Crystal & System & Method & Remark & Result \\
\hline
isolated Sb⁰–Ta⁰ atom pair & spin-polarized (unrestricted), lowest state found & scalar-relativistic r2SCAN & - & number of unpaired electrons (n$_α$ − n$_β$) at r = 2.2 Å 2; number of unpaired electrons (n$_α$ − n$_β$) at r = 2.4 Å 2 \\
isolated B⁰–Fe⁰ atom pair & spin-polarized (unrestricted), lowest state found & scalar-relativistic r2SCAN & - & number of unpaired electrons (n$_α$ − n$_β$) at r = 0.1 Å 1; number of unpaired electrons (n$_α$ − n$_β$) at r = 0.125 Å 1; number of unpaired electrons (n$_α$ − n$_β$) at r = 0.15 Å 1; number of unpaired electrons (n$_α$ − n$_β$) at r = 0.2 Å 1; number of unpaired electrons (n$_α$ − n$_β$) at r = 0.25 Å 1; number of unpaired electrons (n$_α$ − n$_β$) at r = 0.3 Å 1 \\
isolated Kr⁰–In⁰ atom pair & spin-polarized (unrestricted), lowest state found & scalar-relativistic r2SCAN & - & number of unpaired electrons (n$_α$ − n$_β$) at r = 3.5 Å 1 \\
isolated Pd⁰–Pt⁰ atom pair & spin-polarized (unrestricted), lowest state found & scalar-relativistic CCSD(T) & unlike r2SCAN's & number of unpaired electrons (n$_α$ − n$_β$) at r = 1.6 Å 0.00 \\
an isolated pair of neutral F and Co atoms & lowest electronic state found, spin-unrestricted & scalar-relativistic CCSD(T) & unlike r2SCAN's & number of unpaired electrons (n$_α$ − n$_β$) at r = 0.35 Å 0.00 \\
isolated Mn⁰–Mo⁰ atom pair & spin-polarized (unrestricted), lowest state found & scalar-relativistic r2SCAN & spin-contaminated, so the true ground state's may differ & number of unpaired electrons (n$_α$ − n$_β$) at r = 1.2 Å 1; number of unpaired electrons (n$_α$ − n$_β$) at r = 1.3 Å 1; number of unpaired electrons (n$_α$ − n$_β$) at r = 1.4 Å 1; number of unpaired electrons (n$_α$ − n$_β$) at r = 1.6 Å 1; number of unpaired electrons (n$_α$ − n$_β$) at r = 1.8 Å 1; number of unpaired electrons (n$_α$ − n$_β$) at r = 2 Å 1 \\
an isolated pair of neutral Ca and In atoms & lowest electronic state found, spin-unrestricted & scalar-relativistic r2SCAN & - & number of unpaired electrons (n$_α$ − n$_β$) at r = 0.6 Å 3; number of unpaired electrons (n$_α$ − n$_β$) at r = 0.7 Å 3; number of unpaired electrons (n$_α$ − n$_β$) at r = 0.8 Å 3; number of unpaired electrons (n$_α$ − n$_β$) at r = 0.9 Å 3; number of unpaired electrons (n$_α$ − n$_β$) at r = 1 Å 3; number of unpaired electrons (n$_α$ − n$_β$) at r = 1.1 Å 3 \\
isolated In⁰–La⁰ atom pair & spin-polarized (unrestricted), lowest state found & scalar-relativistic MP2 & unlike r2SCAN's & number of unpaired electrons (n$_α$ − n$_β$) at r = 2.4 Å 0.00 \\
isolated He⁰–W⁰ atom pair & spin-polarized (unrestricted), lowest state found & scalar-relativistic MP2 & unlike r2SCAN's & number of unpaired electrons (n$_α$ − n$_β$) at r = 0.6 Å 0.00; number of unpaired electrons (n$_α$ − n$_β$) at r = 0.7 Å 0.00; number of unpaired electrons (n$_α$ − n$_β$) at r = 0.8 Å 0.00; number of unpaired electrons (n$_α$ − n$_β$) at r = 0.9 Å 0.00 \\
isolated Cl⁰–Rh⁰ atom pair & spin-polarized (unrestricted), lowest state found & scalar-relativistic r2SCAN & - & number of unpaired electrons (n$_α$ − n$_β$) at r = 0.25 Å 2; number of unpaired electrons (n$_α$ − n$_β$) at r = 0.3 Å 4; number of unpaired electrons (n$_α$ − n$_β$) at r = 0.35 Å 2; number of unpaired electrons (n$_α$ − n$_β$) at r = 0.4 Å 0.00; number of unpaired electrons (n$_α$ − n$_β$) at r = 0.45 Å 0.00; number of unpaired electrons (n$_α$ − n$_β$) at r = 0.5 Å 0.00 \\
an isolated pair of neutral Ge and Hf atoms & lowest electronic state found, spin-unrestricted & scalar-relativistic r2SCAN & spin-contaminated, so the true ground state's may differ & number of unpaired electrons (n$_α$ − n$_β$) at r = 1.4 Å 0.00; number of unpaired electrons (n$_α$ − n$_β$) at r = 1.5 Å 0.00; number of unpaired electrons (n$_α$ − n$_β$) at r = 1.6 Å 0.00; number of unpaired electrons (n$_α$ − n$_β$) at r = 1.8 Å 0.00; number of unpaired electrons (n$_α$ − n$_β$) at r = 2 Å 0.00 \\
an isolated pair of neutral Mo and Pt atoms & lowest electronic state found, spin-unrestricted & scalar-relativistic ωB97M-V & unlike r2SCAN's & number of unpaired electrons (n$_α$ − n$_β$) at r = 1.3 Å 2 \\
isolated Co⁰–W⁰ atom pair & spin-polarized (unrestricted), lowest state found & scalar-relativistic Hartree-Fock & unlike r2SCAN's & number of unpaired electrons (n$_α$ − n$_β$) at r = 1.6 Å 1 \\
isolated Cu⁰–Nb⁰ atom pair & spin-polarized (unrestricted), lowest state found & scalar-relativistic Hartree-Fock & unlike r2SCAN's & number of unpaired electrons (n$_α$ − n$_β$) at r = 1.1 Å 6; number of unpaired electrons (n$_α$ − n$_β$) at r = 1.2 Å 6; number of unpaired electrons (n$_α$ − n$_β$) at r = 1.3 Å 6; number of unpaired electrons (n$_α$ − n$_β$) at r = 1.4 Å 6; number of unpaired electrons (n$_α$ − n$_β$) at r = 1.5 Å 6 \\
an isolated pair of neutral Rb and Lu atoms & lowest electronic state found, spin-unrestricted & scalar-relativistic ωB97M-V & unlike r2SCAN's & number of unpaired electrons (n$_α$ − n$_β$) at r = 0.5 Å 0.00; number of unpaired electrons (n$_α$ − n$_β$) at r = 1.2 Å 2; number of unpaired electrons (n$_α$ − n$_β$) at r = 1.3 Å 2; number of unpaired electrons (n$_α$ − n$_β$) at r = 1.4 Å 2; number of unpaired electrons (n$_α$ − n$_β$) at r = 1.5 Å 2 \\
isolated H⁰–Pd⁰ atom pair & spin-polarized (unrestricted), lowest state found & scalar-relativistic r2SCAN & - & number of unpaired electrons (n$_α$ − n$_β$) at r = 0.6 Å 1; number of unpaired electrons (n$_α$ − n$_β$) at r = 0.7 Å 1; number of unpaired electrons (n$_α$ − n$_β$) at r = 0.8 Å 1; number of unpaired electrons (n$_α$ − n$_β$) at r = 0.9 Å 1; number of unpaired electrons (n$_α$ − n$_β$) at r = 1 Å 1; number of unpaired electrons (n$_α$ − n$_β$) at r = 1.1 Å 1 \\
isolated Co⁰–Pd⁰ atom pair & spin-polarized (unrestricted), lowest state found & scalar-relativistic r2SCAN & - & number of unpaired electrons (n$_α$ − n$_β$) at r = 0.7 Å 3; number of unpaired electrons (n$_α$ − n$_β$) at r = 0.8 Å 3; number of unpaired electrons (n$_α$ − n$_β$) at r = 0.9 Å 3; number of unpaired electrons (n$_α$ − n$_β$) at r = 1 Å 3; number of unpaired electrons (n$_α$ − n$_β$) at r = 1.1 Å 3; number of unpaired electrons (n$_α$ − n$_β$) at r = 1.2 Å 3 \\
an isolated pair of neutral Be and B atoms & lowest electronic state found, spin-unrestricted & scalar-relativistic r2SCAN & - & number of unpaired electrons (n$_α$ − n$_β$) at r = 1.2 Å 3; number of unpaired electrons (n$_α$ − n$_β$) at r = 1.3 Å 3; number of unpaired electrons (n$_α$ − n$_β$) at r = 1.4 Å 3; number of unpaired electrons (n$_α$ − n$_β$) at r = 1.5 Å 3 \\
an isolated pair of neutral N and Kr atoms & lowest electronic state found, spin-unrestricted & scalar-relativistic r2SCAN & - & number of unpaired electrons (n$_α$ − n$_β$) at r = 1.1 Å 1; number of unpaired electrons (n$_α$ − n$_β$) at r = 1.2 Å 1; number of unpaired electrons (n$_α$ − n$_β$) at r = 1.3 Å 1; number of unpaired electrons (n$_α$ − n$_β$) at r = 1.4 Å 1; number of unpaired electrons (n$_α$ − n$_β$) at r = 1.5 Å 1; number of unpaired electrons (n$_α$ − n$_β$) at r = 1.6 Å 1 \\
isolated Br⁰–Pb⁰ atom pair & spin-polarized (unrestricted), lowest state found & scalar-relativistic ωB97M-V & unlike r2SCAN's & number of unpaired electrons (n$_α$ − n$_β$) at r = 0.7 Å 1 \\
isolated neutral Zn–Zn diatomic system & spin-polarized (unrestricted), lowest state found & scalar-relativistic MP2 & less sure, as one determinant describes the pair poorly; unlike r2SCAN's & number of unpaired electrons (n$_α$ − n$_β$) at r = 0.9 Å 4 \\
isolated neutral N–N diatomic system & spin-polarized (unrestricted), lowest state found & scalar-relativistic MP2 & less sure, as one determinant describes the pair poorly; unlike r2SCAN's & number of unpaired electrons (n$_α$ − n$_β$) at r = 0.3 Å 0.00 \\
an isolated pair of neutral Cl and Ti atoms & lowest electronic state found, spin-unrestricted & scalar-relativistic Hartree-Fock & unlike r2SCAN's & number of unpaired electrons (n$_α$ − n$_β$) at r = 0.25 Å 3; number of unpaired electrons (n$_α$ − n$_β$) at r = 0.7 Å 3; number of unpaired electrons (n$_α$ − n$_β$) at r = 1.8 Å 1 \\
isolated C⁰–Ba⁰ atom pair & spin-polarized (unrestricted), lowest state found & scalar-relativistic Hartree-Fock & unlike r2SCAN's & number of unpaired electrons (n$_α$ − n$_β$) at r = 0.15 Å 0.00; number of unpaired electrons (n$_α$ − n$_β$) at r = 0.25 Å 0.00; number of unpaired electrons (n$_α$ − n$_β$) at r = 0.7 Å 2; number of unpaired electrons (n$_α$ − n$_β$) at r = 1.8 Å 2; number of unpaired electrons (n$_α$ − n$_β$) at r = 2 Å 4 \\
isolated Zr⁰–Pd⁰ atom pair & spin-polarized (unrestricted), lowest state found & scalar-relativistic r2SCAN & - & number of unpaired electrons (n$_α$ − n$_β$) at r = 1 Å 2; number of unpaired electrons (n$_α$ − n$_β$) at r = 1.1 Å 2; number of unpaired electrons (n$_α$ − n$_β$) at r = 1.2 Å 2; number of unpaired electrons (n$_α$ − n$_β$) at r = 1.3 Å 2; number of unpaired electrons (n$_α$ − n$_β$) at r = 1.4 Å 2; number of unpaired electrons (n$_α$ − n$_β$) at r = 1.5 Å 2 \\
isolated Kr⁰–Rb⁰ atom pair & spin-polarized (unrestricted), lowest state found & scalar-relativistic PBE0 & unlike r2SCAN's & number of unpaired electrons (n$_α$ − n$_β$) at r = 1.3 Å 1 \\
an isolated pair of neutral Kr and Mo atoms & lowest electronic state found, spin-unrestricted & scalar-relativistic r2SCAN & - & number of unpaired electrons (n$_α$ − n$_β$) at r = 3.5 Å 6 \\
isolated Zr⁰–Xe⁰ atom pair & spin-polarized (unrestricted), lowest state found & scalar-relativistic MP2 & unlike r2SCAN's & number of unpaired electrons (n$_α$ − n$_β$) at r = 1.6 Å 2; number of unpaired electrons (n$_α$ − n$_β$) at r = 2.2 Å 2; number of unpaired electrons (n$_α$ − n$_β$) at r = 2.4 Å 2; number of unpaired electrons (n$_α$ − n$_β$) at r = 2.6 Å 2; number of unpaired electrons (n$_α$ − n$_β$) at r = 2.8 Å 2; number of unpaired electrons (n$_α$ − n$_β$) at r = 3 Å 2 \\
isolated Ca⁰–Se⁰ atom pair & spin-polarized (unrestricted), lowest state found & scalar-relativistic r2SCAN & - & number of unpaired electrons (n$_α$ − n$_β$) at r = 2 Å 0.00; number of unpaired electrons (n$_α$ − n$_β$) at r = 2.2 Å 0.00 \\
isolated Ti⁰–Sn⁰ atom pair & spin-polarized (unrestricted), lowest state found & scalar-relativistic LDA & unlike r2SCAN's & number of unpaired electrons (n$_α$ − n$_β$) at r = 2 Å 2; number of unpaired electrons (n$_α$ − n$_β$) at r = 2.2 Å 0.00 \\
isolated B⁰–V⁰ atom pair & spin-polarized (unrestricted), lowest state found & scalar-relativistic MP2 & unlike r2SCAN's & number of unpaired electrons (n$_α$ − n$_β$) at r = 1.2 Å 0.00; number of unpaired electrons (n$_α$ − n$_β$) at r = 1.3 Å 0.00; number of unpaired electrons (n$_α$ − n$_β$) at r = 1.4 Å 0.00; number of unpaired electrons (n$_α$ − n$_β$) at r = 1.5 Å 0.00; number of unpaired electrons (n$_α$ − n$_β$) at r = 1.6 Å 0.00 \\
an isolated pair of neutral Cr and Pd atoms & lowest electronic state found, spin-unrestricted & scalar-relativistic r2SCAN & - & number of unpaired electrons (n$_α$ − n$_β$) at r = 0.6 Å 2; number of unpaired electrons (n$_α$ − n$_β$) at r = 0.7 Å 4; number of unpaired electrons (n$_α$ − n$_β$) at r = 0.8 Å 4; number of unpaired electrons (n$_α$ − n$_β$) at r = 0.9 Å 4; number of unpaired electrons (n$_α$ − n$_β$) at r = 1 Å 4; number of unpaired electrons (n$_α$ − n$_β$) at r = 1.2 Å 2 \\